| crystal | symmetry | system | functional | remark | result |
|---|---|---|---|---|---|
| hexagonal ZrN | P63/mmc | started as P-3m1 | DFT (PBE) | - | density of states within about 0.2 eV of the Fermi level 0.271 states/eV per atom; energy relative to the rocksalt structure 47.43 meV/atom |
| monoclinic EuCaMn4P4 | P2/m | - | DFT (PBE) | doubtful | density of states within about 0.2 eV of the Fermi level 0.701 states/eV per atom; spin polarisation near the Fermi level 22.72 % |
| tetragonal LuPtCd2 | P4/mmm | - | vdW-DF-cx | - | density of states within about 0.2 eV of the Fermi level 0.486 states/eV per atom; mean Fermi velocity 6.442 10⁵ m/s |
| monoclinic TiWAl6 | C2/m | +1.5% uniaxial strain along [010] | DFT (PBEsol) | - | density of states within about 0.2 eV of the Fermi level 0.285 states/eV per atom; energy relative to the unstrained cell 1.977 meV/atom; uniaxial stress, positive in tension 2.751 GPa |
| trigonal MnCr2CoGe2 | P3m1 | - | DFT (PBEsol) | not the ground state | density of states within about 0.2 eV of the Fermi level 0.865 states/eV per atom; spin polarisation near the Fermi level 15.48 %; largest spin moment on one atom 2.133 μB |
| PbRhPAs | P3m1 | - | WC | - | density of states within about 0.2 eV of the Fermi level 0.475 states/eV per atom; mean Fermi velocity 6.096 10⁵ m/s |
| hexagonal Ta6GaSn | P-6m2 | - | DFT (PBEsol) | - | density of states within about 0.2 eV of the Fermi level 1.196 states/eV per atom |
| D0a NbNi3 | - | +2.4% biaxial strain in the (010) plane, other dimensions held | DFT (r2SCAN) | - | density of states within about 0.2 eV of the Fermi level 0.641 states/eV per atom; energy relative to the unstrained cell 20.66 meV/atom; mean in-plane stress, positive in tension 11.24 GPa |
| trigonal AgCuAl2 | P3m1 | - | DFT (PBE) | - | density of states within about 0.2 eV of the Fermi level 0.272 states/eV per atom; mean Fermi velocity 8.629 10⁵ m/s |
| tetragonal La2Ni2In | P4/mbm | - | DFT (PBEsol) | - | density of states within about 0.2 eV of the Fermi level 0.659 states/eV per atom |
| cubic YZn | Pm-3m | on the lattice of LaZn | DFT (r2SCAN) | - | density of states within about 0.2 eV of the Fermi level 0.885 states/eV per atom; mean Fermi velocity 4.306 10⁵ m/s |
| hexagonal LiNbNCl | P-6m2 | at 9 GPa | DFT (PBEsol) | - | density of states within about 0.2 eV of the Fermi level 0.502 states/eV per atom |
| Ni3Cu3Sn2 | Pmm2 | - | r2SCAN+rVV10 | - | density of states within about 0.2 eV of the Fermi level 0.492 states/eV per atom |
| hexagonal Ti3Co3Si2Ge | P-6 | +2% biaxial strain in the (0001) plane | DFT (PBE) | - | density of states within about 0.2 eV of the Fermi level 0.850 states/eV per atom; spin polarisation near the Fermi level 9.50 %; largest spin moment on one atom 0.399 μB; energy relative to the unstrained cell 6.370 meV/atom; mean in-plane stress, positive in tension 3.425 GPa |
| hexagonal CdMg7 | P-6m2 | - | DFT (LDA) | doubtful | density of states within about 0.2 eV of the Fermi level 0.313 states/eV per atom |
| tetragonal CrZrHfN3 | I4mm | on the lattice of CrTiHfN3 | DFT (PBE) | - | density of states within about 0.2 eV of the Fermi level 0.317 states/eV per atom; spin polarisation near the Fermi level -8.99 %; largest spin moment on one atom 1.957 μB |
| orthorhombic CoAgSn8 | C222 | - | vdW-DF-cx | - | density of states within about 0.2 eV of the Fermi level 0.486 states/eV per atom |
| monoclinic Sb2RuAlO6 | C2/m | - | DFT (PBEsol) | - | density of states within about 0.2 eV of the Fermi level 0.344 states/eV per atom; spin polarisation near the Fermi level -21.04 %; largest spin moment on one atom 0.456 μB |
| orthorhombic CoPd2Ni | Pmm2 | - | optB88-vdW | - | density of states within about 0.2 eV of the Fermi level 1.052 states/eV per atom; mean Fermi velocity 2.981 10⁵ m/s; spin polarisation near the Fermi level -73.95 %; largest spin moment on one atom 1.874 μB |
| orthorhombic LiAg3Pd2H4 | Amm2 | - | DFT (PBEsol) | - | density of states within about 0.2 eV of the Fermi level 0.144 states/eV per atom |
| Hf2CN | R-3m | - | DFT (r2SCAN) | - | density of states within about 0.2 eV of the Fermi level 0.207 states/eV per atom; mean Fermi velocity 9.717 10⁵ m/s |
| tetragonal SnBi | I-4m2 | +3.6% biaxial strain in the (100) plane | WC | - | density of states within about 0.2 eV of the Fermi level 0.520 states/eV per atom; mean Fermi velocity 12.01 10⁵ m/s |
| cubic HfCo2 | Fd-3m | at 12 GPa | DFT (LDA) | - | density of states within about 0.2 eV of the Fermi level 1.174 states/eV per atom |
| ZrBr2 | Fm-3m | - | DFT (PBEsol) | - | density of states within about 0.2 eV of the Fermi level 1.938 states/eV per atom; mean Fermi velocity 1.677 10⁵ m/s; Drude plasma energy (mean over directions) 2.714 eV; resistivity times mean free path, ρλ (mean over directions) 12.91 10⁻¹⁶ Ω m² |